Calculated properties

ωB97M-V//ωB97X-D3(BJ) run on gas-phase dissociation AsH(NEt2)2⁻ → As(NEt2)2 + H⁻ (remark: not checked against measurements; the ion is at best metastable) finished: dissociation energy (T = 0 K) = 1.49 eV
PBEsol on HSE06 geometries run on cubic Y2O3, Ge_{Y}-N_{O} pair, charge -1, spin 1/2, on the Y site with 6 O at a mean 2.28 Å, about C1 symmetry, nucleus: Y with 5 O at 2.24 to 2.35 Å and 1 N at 2.30 Å, 3.64 Å from the atom with the most spin (remark: this charge is never the stable one; the isotropic part lacks core polarization) finished: isotropic HFCC of ⁸⁹Y = -16.4 MHz, Y-89 axial HFCC b (A∥ = a_iso + 2b) = -1.09 MHz
HSE06 on r²SCAN geometries run on amorphous GaZnO_x (Ga/Zn = 1/1), Ga atom (bonded to 4 O; 3.77 Å from the defect) at an O vacancy (charge +2; the missing O was bonded to 2 Ga and 1 Zn; nearest metals Ga at 1.7 Å, Ga at 2.0 Å, Zn at 2.3 Å, Ga at 2.6 Å and Ga at 2.7 Å) (remark: such values missed their lab check; a learned potential made the glass) finished: C_Q(⁷¹Ga) = -21.7 MHz
optB88-vdW//rev-vdW-DF2 run on Si2H6* → SiH3SiH2* + H* on O-precovered, Si-terminated tetragonal MoSi2(112) (7.3 O/nm²), supercell area of 1.24 nm² (remark: not checked against measurements; the surface itself rearranges; the layer rearranges into a lower form than its reference; may include a further rebuilding of the surface) finished: surface reaction energy ΔE, each adsorbate in its own cell = -0.34 eV
DFT-PBEsol run on hydroxylated α-Al2O3(0001) surface with 15.3 bridging OH groups per nm², band of the symmetric C-H stretch of CH3 bonded to Si (3 modes per cell) at the reacting site before the step O-SiMe3* + ZnEt2 → O-ZnEt* + SiMe3Et (earlier: SiMe3(NMe2) binds at O-H and loses NMe2 as HNMe2), 1.4 nm² surface cell (remark: not checked against measurements; rough, from few k-points) finished: infrared band strength per cell, summed over the two in-plane axes = 25 km/mol
ωB97M-V/SMD//B3LYP-D4 run on the aqueous cleavage of the Si-O bond of Si(OSiH3)(OH)2-OH (a cluster model of SiO2) by water (helped by H3PO4), 3 further explicit waters, etchant at 1 mol/L, associative path (remark: this method missed its lab check) finished: ΔG of the reactant complex vs. separated reactants (25 °C) = 18.9 kJ mol⁻¹, free energy ΔG of the reaction intermediate referenced to infinitely separated reactants (adduct, 25 °C) = 80.1 kJ mol⁻¹, ΔG of the product complex vs. separated reactants (25 °C) = 22.0 kJ mol⁻¹
DFT-PBEsol run on pristine Mo(110), band of the C-C stretch of CH bonded to two C and Mo (mixed with the bend of CH bonded to two C and Mo; bend of CH bonded to two C and two Mo; the 2nd highest in wavenumber of 3 such; 2 modes per cell) at the reacting site after the step aniline → NHPh* + H* (aniline dissociates at a bond to H), 1.1 nm² surface cell (remark: such values missed their lab check in r2SCAN+rVV10; the product may have lower forms) finished: intensity-weighted centroid of the harmonic frequencies = 1288 1/cm
HSE06 on r²SCAN geometries run on amorphous phase of InGaZnO4 (3 K/ps quench), O atom (bonded to 2 In, 1 Ga and 1 Zn; 2.74 Å from the defect) at an O vacancy (charge +2; the missing O was bonded to 1 In and 1 Ga; nearest metals In at 2.3 Å, Zn at 2.9 Å, Ga at 3.1 Å, In at 3.2 Å and In at 3.3 Å) (remark: such values missed their lab check; a learned potential made the glass; includes a lasting rearrangement of the glass) finished: ¹⁷O quadrupole coupling C_Q (eQV_zz/h) = -2.15 MHz
DFT-HSE06 run on m-HfO2, Mg_{Hf}-S_{O} pair, charge +1, spin 1/2, on the O site with 3 Hf at a mean 2.08 Å, about C1 symmetry, nucleus: S with 1 O at 1.61 Å, 1 Mg at 2.43 Å and 2 Hf at 2.70 to 2.95 Å, part of the defect and with the most spin (remark: this charge is never the stable one) finished: ³³S nuclear quadrupole coupling constant = 52.3 MHz, asymmetry parameter η = 0.64, spin density integrated over the atom's Voronoi cell = 0.608 electrons, atomic s spin population ρ_s (PAW sphere) = 0.027 electrons, integrated p spin density inside the atomic PAW sphere = 0.392 electrons, d-orbital spin population in the atom's PAW sphere = 0.007 electrons
transition-state theory on r²SCAN+rVV10 run on individual Cl atom on the (100) surface of Rh (remark: this method missed its lab check on barriers; the program warned about an electronic state) finished: k_hop per path along the easiest direction (T = 25 °C) = 1.6e+08 s⁻¹, k_hop per path along the easiest direction (T = 100 °C) = 1.1e+09 s⁻¹, k_hop per path along the easiest direction (T = 250 °C) = 9.3e+09 s⁻¹, k_hop per path along the easiest direction (T = 400 °C) = 3.1e+10 s⁻¹
HSE06-D3(BJ)//r²SCAN+rVV10 run on pristine bixbyite In2O3(111), etch step *InCl2 + HCl(g) → *InCl2-Cl + H (on 1 O) (HCl splitting its H-Cl bond; once the site has reacted with 2 HCl), cell area 1.78 nm² (remark: not checked against measurements; other bonds change too; the product isn't quite the equation's; the reference surface relaxed to a lower form) finished: product energy minus the sum of the isolated reactant energies = -1.29 eV
r²SCAN+rVV10 run on bare (110) face of GaP, reaction InCH3(g) → InCH3* (adsorption of a growth species), cell area 1.25 nm² finished: shortest bond from the adsorbed In to the surface's Ga = 2.67 Å, shortest bond from the adsorbed In to the surface's P = 2.96 Å